Calculated properties

With r2SCAN+SOC, we obtain for the (100) face of CaRh2Ge2 (space group P4/nmm) (8.4 Å thick film) a work function of 4.03 eV.

Calculations on the (100) face of MgMnPd6 (space group I4mm) (7.8 Å thick film) with r2SCAN meta-GGA yield a work function of 4.62 eV.

With rMS-RPBEl, we obtain for the (100) face of Hf2TaSi2 (space group P4/mbm) (10.2 Å thick film) a work function of 3.80 eV.

Calculations on the (001) face of Ta6Cr5Mn (space group Immm) (19.4 Å thick film) with r2SCAN+rVV10 yield a work function of 4.89 eV.

Calculations on the (001) face of Ti2As (space group I4/mmm) (21.1 Å thick film) with BEEF-vdW yield a work function of 3.42 eV.

Calculations on the (110) face of AuAgSb (space group F-43m) (18.2 Å thick film) with HSEsol yield a work function of 4.92 eV.

Calculations on the (110) face of SrZrPd2 (space group P4/mmm) (4.8 Å thick film) with mBEEF yield a work function of 2.89 eV.

Calculations on the (110) face of VPd2Au2 (space group I4/mmm) (5.9 Å thick film) with DFT (PBEsol) yield a work function of 5.01 eV.

Calculations on the (110) surface of Hf2Pd2Au (space group Cmcm) (9.3 Å film) with r2SCAN meta-GGA yield a work function of 3.76 eV.

Calculations on the (110) face of Ag3Al5 (space group P4/mmm) (4.0 Å thick film) with r2SCAN meta-GGA (remark: doubtful) yield a work function of 4.43 eV.

With DFT (PBEsol), we obtain for the (11-20) surface of SrAu3 (space group R-3m) (11.7 Å film) a work function of 4.14 eV.

Calculations on the (100) face of Rh2Pt (space group I4/mmm) (4.1 Å thick film) with r2SCAN+SOC yield a work function of 4.66 eV.

Calculations on the (110) face of Ru2NiAl3 (space group P4/mmm) (8.4 Å thick film) with MGGAC yield a work function of 4.90 eV.

Calculations on the (001) face of MgB4 (space group Pnma) (11.1 Å thick film) with TPSS (remark: doubtful) yield a work function of 3.61 eV.

With r2SCAN+rVV10, we obtain for the (100) surface of Sc2Mn2CSi2 (space group I4/mmm) (5.7 Å film) (remark: doubtful) a work function of 3.89 eV.

With DFT (PBEsol), we obtain for the (111) face of L12 Ni3Sn (space group Pm-3m) (4.2 Å thick film) a work function of 4.74 eV.

Calculations on the (11-20) face of CuTiGe (space group P63mc) (6.1 Å thick film) with HSE06 hybrid DFT yield a work function of 4.42 eV.

Calculations on the (110) face of Hf2ZnIn (space group P4/mmm) (4.3 Å thick film) with r2SCAN+SOC yield a work function of 3.74 eV.

Calculations on the (100) face of Ti5Au2Al (space group I4/mmm) (6.0 Å thick film) with DFT (PBEsol) yield a work function of 4.12 eV.

With HSE06 hybrid DFT, we obtain for the (110) face of Ir8In (space group I4/mmm) (11.6 Å thick film) a work function of 5.50 eV.

Calculations on the (001) surface of YbNi4P2 (space group P42/mnm) (8.8 Å film) with r2SCAN+rVV10 yield a work function of 4.17 eV.

With DFT (PBEsol), we obtain for the (100) face of BaAg3In (space group I4mm) (10.0 Å thick film) a work function of 3.44 eV.

Calculations on the (110) surface of FeW3 (space group Fm-3m) (8.7 Å film) with r2SCAN+rVV10 yield a work function of 4.94 eV.

With DFT (PBEsol), we obtain for the (100) face of Ba2Mn3As2O2 (space group I4/mmm) (5.9 Å thick film) (remark: not the ground state) a work function of 2.85 eV.